{"compound": "Al1 Mg1 Zr2", "space_group": "P4/mmm, tetragonal", "method": "r²SCAN", "width of hyperbolic range [eV]": 0.00, "mean interband ε2 from 800 to 2500 nm": 34}
{"compound": "Ba1 Cl3 Li1", "space_group": "Pm-3m, cubic", "method": "r²SCAN", "electrons per atom (filled shells, Ba 5p)": 6.0, "band centre from the valence band top (filled shells, Ba 5p) [eV]": -11.31, "electrons per atom (filled shells, Cl 3p)": 5.8, "band centre from the valence band top (filled shells, Cl 3p) [eV]": -1.31}
{"compound": "Ag2 Ga1 Sc4 Zn1", "space_group": "R-3m, rhombohedral", "method": "r²SCAN", "colour CIELAB (L*)": 72, "colour CIELAB (a*)": 1, "colour CIELAB (b*)": 0.00, "colour CIELAB (C*)": 1}
{"compound": "Ge3 Li1 Sr2", "space_group": "Pnnm, orthorhombic", "method": "r²SCAN", "field gradient Vzz (Li) [×10²¹ V/m²]": -0.03}
{"compound": "Ge2 Nb1 Ni4", "space_group": "P42/mnm, tetragonal", "method": "r²SCAN", "mean Bader charge (Nb) [e]": 1.26, "mean Bader charge (Ni) [e]": -0.18, "mean Bader charge (Ge) [e]": -0.28}
{"compound": "Rh1 S3 U1", "space_group": "Pnma, orthorhombic", "method": "r²SCAN", "states at the Fermi level [per eV per atom]": 0.43}
{"compound": "Ag1 F6 K2 Rb1", "space_group": "P21/c, monoclinic", "method": "r²SCAN", "electrons per atom (filled shells, Rb 4p)": 6.0, "band centre from the valence band top (filled shells, Rb 4p) [eV]": -8.09, "electrons per atom (filled shells, K 3p)": 6.0, "band centre from the valence band top (filled shells, K 3p) [eV]": -10.74, "electrons per atom (filled shells, Ag 4d)": 8.9, "band centre from the valence band top (filled shells, Ag 4d) [eV]": -3.51}
{"compound": "Cu2 Ga3 Ti1", "space_group": "Cmmm, orthorhombic", "method": "r²SCAN", "states at the Fermi level per eV per atom of its element (Ti 3d)": 1.11, "states at the Fermi level per eV per atom of its element (Cu 3d)": 0.12, "states at the Fermi level per eV per atom of its element (Ga 4s)": 0.034, "states at the Fermi level per eV per atom of its element (Ga 4p)": 0.22}
{"compound": "Br12 V2 W1", "space_group": "C2/m, monoclinic", "method": "r2SCAN+U+rVV10", "bulk over shear modulus": 1.59, "longitudinal sound speed [km/s]": 2.55, "transverse sound speed [km/s]": 1.49, "mean sound speed [km/s]": 1.66, "Debye temperature [K]": 161, "minimum lattice thermal conductivity [W/(m K)]": 0.33}
{"compound": "KPtCl6", "space_group": "C2/c", "method": "r2SCAN+rVV10", "mean Bader charge (K) [e]": 0.88, "mean Bader charge (Pt) [e]": 1.11, "mean Bader charge (Cl) [e]": -0.33}
{"compound": "Ba2RhPt", "space_group": "R3m", "method": "r2SCAN+rVV10", "plasma frequency [eV]": 2.30, "rms Fermi velocity [×10⁵ m/s]": 4.95, "resistivity times mean free path [×10⁻¹⁶ Ω m²]": 48.1, "lowest plasma frequency [eV]": 1.53, "highest plasma frequency [eV]": 2.60, "resistivity times mean free path along best axis [×10⁻¹⁶ Ω m²]": 37.0}
{"compound": "Mo5 Nb1", "space_group": "C2/m, monoclinic", "method": "r²SCAN", "width of hyperbolic range [eV]": 0.00, "mean interband ε2 from 800 to 2500 nm": 27}
{"compound": "CsPd2Te3", "space_group": "P-3m1", "method": "r2SCAN+rVV10", "mean Bader charge (Cs) [e]": 0.78, "mean Bader charge (Pd) [e]": -0.18, "mean Bader charge (Te) [e]": -0.14}
{"compound": "Au1 Co1 Se2", "space_group": "P21/m, monoclinic", "method": "r²SCAN", "electrons per atom (filled shells, Co 3d)": 7.7, "band centre from the Fermi level (filled shells, Co 3d) [eV]": -2.12, "electrons per atom (filled shells, Au 5d)": 9.6, "band centre from the Fermi level (filled shells, Au 5d) [eV]": -3.75, "electrons per atom (filled shells, Se 4p)": 4.5, "band centre from the Fermi level (filled shells, Se 4p) [eV]": -4.15}
{"compound": "C7H6CoN4", "space_group": "C2/c, monoclinic", "method": "r2SCAN+rVV10", "mean electron mass [m_e]": 46.00}
{"compound": "Co1 Mg1 O4 Sn1", "space_group": "Imma, orthorhombic", "method": "r2SCAN+U", "sizes of spin moments (with spin-orbit coupling, Co) [μB]": 2.61}
{"compound": "Ca3Ag8", "space_group": "Im-3m", "method": "r²SCAN", "interband ε2 (3 eV)": 2.6, "interband ε2 (5 eV)": 3.9}
{"compound": "Ga2 La1 Ni4 Sr2", "space_group": "C2/m, monoclinic", "method": "r²SCAN", "elastic constant (C44) [GPa]": 34.3, "elastic constant (C55) [GPa]": 18.7, "elastic constant (C66) [GPa]": 20.0, "elastic constant (C15) [GPa]": -14.9, "elastic constant (C25) [GPa]": -4.5, "elastic constant (C35) [GPa]": -0.1}
{"compound": "Al1 In1 Mg5", "space_group": "P4/mmm, tetragonal", "method": "r²SCAN", "absorption of a small sphere in water (400 to 700 nm) [μm²/μm³]": 7.8, "absorption of a small sphere in water (700 to 1350 nm) [μm²/μm³]": 2.8}
{"compound": "Al4 Ca3 Cu2", "space_group": "C2/m, monoclinic", "method": "r²SCAN", "remark": "metallic, and in good metals electrons carry most of the heat", "bulk over shear modulus": 2.24, "longitudinal sound speed [km/s]": 5.30, "transverse sound speed [km/s]": 2.81, "mean sound speed [km/s]": 3.14, "Debye temperature [K]": 334, "minimum lattice thermal conductivity [W/(m K)]": 0.78}
{"compound": "In3 Ti12 Zn1", "space_group": "P4/mmm, tetragonal", "method": "r²SCAN", "states at the Fermi level per eV per atom of its element (Ti 3d)": 0.70, "states at the Fermi level per eV per atom of its element (Zn 3d)": 0.020, "states at the Fermi level per eV per atom of its element (In 5s)": 0.016, "states at the Fermi level per eV per atom of its element (In 5p)": 0.19}
{"compound": "BaAu2Al3", "space_group": "C2/m", "method": "r²SCAN", "mean Bader charge (Ba) [e]": 1.30, "mean Bader charge (Au) [e]": -2.62, "mean Bader charge (Al) [e]": 1.31}
{"compound": "Hf1 In3 Sc5", "space_group": "P63/mcm, hexagonal", "method": "r²SCAN", "energy of formation [eV/atom]": -0.4}
{"compound": "In3 Pd12 W1", "space_group": "P4/mmm, tetragonal", "method": "r²SCAN", "absorption of a small sphere in water (400 to 700 nm) [μm²/μm³]": 13, "absorption of a small sphere in water (700 to 1350 nm) [μm²/μm³]": 2.9}
{"compound": "C1 Ca1 Fe2 Ga2", "space_group": "P4/mmm, tetragonal", "method": "r²SCAN", "field gradient Vzz (Ga) [×10²¹ V/m²]": -2.24, "field gradient's asymmetry (Ga)": 0.10, "quadrupole coupling size (Ga) [MHz]": 9.28, "highest NQR line (Ga) [MHz]": 4.65, "field gradient Vzz (C) [×10²¹ V/m²]": 3.23, "field gradient's asymmetry (C)": 0.04}
{"compound": "Cl6 Co1 Ni1 Rb1", "space_group": "P312, trigonal", "method": "r2SCAN+U+rVV10", "electron mass (in the ab plane) [m_e]": 18, "electron mass (along c) [m_e]": 22}
{"compound": "Cu1 Ir1 Te4", "space_group": "C2/m, monoclinic", "method": "r2SCAN+rVV10", "shear modulus [GPa]": 30.8, "Young's modulus [GPa]": 77.9, "Poisson ratio": 0.26, "density [g/cm³]": 8.74, "hydrostatic bulk modulus [GPa]": 54.4, "universal anisotropy index": 0.54}
{"compound": "Al4 Nd1 Ni1", "space_group": "Cmcm, orthorhombic", "method": "r²SCAN", "resistivity times mean free path along worst axis [×10⁻¹⁶ Ω m²]": 30.0}
{"compound": "Br1 Ce1 I2", "space_group": "P21/m, monoclinic", "method": "r2SCAN+U", "electrons per atom (filled shells, Ce 5d)": 1.7, "electrons per atom (filled shells, Ce 4f)": 1.2, "band centre from the valence band top (filled shells, Ce 4f) [eV]": -0.38, "electrons per atom (filled shells, I 5p)": 5.3, "band centre from the valence band top (filled shells, I 5p) [eV]": -1.58, "electrons per atom (filled shells, Br 4p)": 5.3}
{"compound": "Ba2 Cu1 O8 Pt1 Y2", "space_group": "Pnma, orthorhombic", "method": "r²SCAN", "sizes of spin moments (with spin-orbit coupling, Cu) [μB]": 0.63}
{"compound": "Al1 Fe1 Zr1", "space_group": "Imma, orthorhombic", "method": "r²SCAN", "mean Bader basin volume (Zr) [Å³]": 15.8, "mean Bader basin volume (Fe) [Å³]": 18.8, "mean Bader basin volume (Al) [Å³]": 14.0}
{"compound": "Au1 Y1 Zn3", "space_group": "Cmcm, orthorhombic", "method": "r²SCAN", "unscreened plasma energy of free electrons [eV]": 6.01, "least unscreened plasma energy over polarisations [eV]": 5.43, "lowest plasmon [eV]": 12.55, "plasmonic quality −ε1/ε2 at 633 nm": 1.5, "sunlight absorbed by an opaque piece [%]": 27, "daylight through a 10 nm film [%]": 42}